First-principles data

Q: What does PBEsol give for diffusion of Ge along the coincidence interface between Rh(111) and Ti-terminated TiN(111) (coincidence-site match of 16:13 surface cells, θ = 13.9°, TiN strain -0.4%, -0.4%) (remark: the same calculation in r2SCAN missed its lab check; an idealized interface; metastable, as the host can rebuild around the defect)?
A: The ΔE(Ge_Rh–V_Rh) vs. the lowest-energy Ge configuration there is 1.34 eV.